| Crystal | Symmetry | Method | Result | observed |
|---|---|---|---|---|
| CrVO4-type InPO$_4$ | - | B3LYP | calculated least direct gap 4.78 eV; calculated band gap with spin-orbit coupling 4.53 eV; density 4.60 g/cm³; energy above competing phases -45 meV/atom | band gap = 4.5 eV (orthorhombic), density = 4.9 g/cm³ (orthorhombic, 298 K) |
| CaNb3O6 | Immm | r2SCAN+rVV10 | volume 12.1 Å³/atom | - |